{"compound": "vacuum-separated HfO2 (010) slab containing 6 cation planes and constructed from the non-centrosymmetric orthorhombic structure (space group Pca2_1)", "system": "polar axis ∥ c, double-sided HCl adsorption at 1 per 26 Å² per face", "method": "r²SCAN+rVV10", "remark": "not checked against measurements; sensitive to the arrangement of H; the k-mesh can miss a band edge", "ionisation energy (mean of both faces) [eV]": 8.18, "electron affinity (mean of both faces) [eV]": 3.63, "calculated band gap (counting any surface states) [eV]": 4.55}
{"compound": "molybdenum disilicide", "space_group": "I4/mmm, #139", "system": "unsupported (110) film with a thickness of 0.68 nm, made, slab of 3 atomic layers, ordered Cl adlayer (5.6 atoms/nm²) on the top surface", "method": "DFT-r2SCAN", "remark": "this method missed its lab check on elements' work functions", "work function (mean of the top and bottom faces) [eV]": 5.20}
{"compound": "cleavage of adsorbed SiF3 into adsorbed SiF2 and one F adatom on the Si-terminated (021) face of TiSi2 in the C49 structure (lattice constants ordered a < c < b)", "method": "rev-vdW-DF2", "Si-F distance in the transition state (breaking bond) [Å]": 2.07, "magnitude of the transition state's imaginary frequency (rigid slab) [cm-1]": 138, "net Bader charge on the adsorbate in the transition state [e]": -0.84, "zero-point correction to the forward barrier [eV]": -0.04}
{"compound": "formation of MoO(BCl2O)ClF2 from MoO2F2 and BCl3 via gas-phase addition", "method": "PBE0-D3(BJ)//ωB97X-D3(BJ)", "remark": "not checked against measurements; a lower saddle may exist", "activation enthalpy at 298 K (from separated reactants, singlet path) [kJ/mol]": 12.8}